Formula	Space group	Method	Result
BaYAgTe₃	P2₁/m	r²SCAN+SOC	SOC-induced valence-band spin splitting 0.00 meV; valence-band spin-splitting coefficient α 0.00 eV Å; spin splitting of the conduction band 0.00 meV; spin-splitting parameter α of the conduction band 0.00 eV Å
Ti₆IrTe₂	P6̄2m	r2SCAN	interband ε_2 at 3 eV 19; interband ε_2 at 5 eV 7.6